| compound | symmetry | case | theory | result |
|---|---|---|---|---|
| ZnGeAs2 | P-42c | (110) surface | r2SCAN+rVV10 | E_surf 0.83 J m-2 |
| Ti2Rb2Cs4O7 | P21/c | - | r2SCAN | mass per unit volume 4.36 g cm⁻³; formation energy ΔE_cp relative to the most competing phases -2 meV/atom; crystal binding energy relative to isolated atoms 4.63 eV atom⁻¹ |
| FePrOS2 | Pbcm | - | r2SCAN | bulk modulus B 85 GPa |
| Mg11Bi2Ba2Tl2F34 | P-1 | - | r2SCAN | net magnetization 0.00 Bohr magnetons per atom |
| KSbP2S6 | P21 | - | r2SCAN | bulk modulus B 15 GPa |
| BiMgLi3Se | R3m | - | r2SCAN+rVV10 | volume 22.1 Å³/atom |
| HfLa2O2N2 | Pbam | - | HSE06 | computed bandgap 1.63 eV |
| tetragonal scheelite VBiO4 | - | (101) face | r2SCAN+D4 | E_surf 0.58 J m-2 |
| Pb4CaTe5 | I4/m | - | r2SCAN+rVV10 | net magnetization 0.00 Bohr magnetons per atom |
| In11AuRb6Cs2 | R-3c | - | r2SCAN | mass per unit volume 4.49 g cm⁻³; formation energy ΔE_cp relative to the most competing phases -4 meV/atom; crystal binding energy relative to isolated atoms 2.08 eV atom⁻¹ |
| InNaSb2 | P-421m | temperature: 600, bands: hse06, carriers: electrons, doping: 19 | r2SCAN's bands fitted to HSE06's (with spin-orbit coupling) | HSE06+SOC band gap of the bands used 0.53 eV |
| Sr3PbO4 | Fmm2 | - | HSE06 with spin-orbit coupling where it matters, at 300 K | hole density-of-states effective mass (HSE06) 0.90 mₑ |
| Be2RhTi | Fm-3m | - | r2SCAN | net magnetization 0.00 Bohr magnetons per atom |
| ordered Cd0.75Zn0.25Te | P-43m | - | Meep, on r2SCAN+rVV10 with the gap of HSE06 | extinction ratio of the wire-grid polariser at a wavelength of 365 nm 16.7 dB; wire-grid transmittance T at λ = 365 nm 73 % |
| Nb2TiSbTe6 | Fmm2 | - | r2SCAN | mass per unit volume 7.68 g cm⁻³; formation energy ΔE_cp relative to the most competing phases 57 meV/atom; crystal binding energy relative to isolated atoms 3.90 eV atom⁻¹ |
| spinel Al2CdO4 | - | - | r2SCAN | computed lowest direct bandgap 3.41 eV |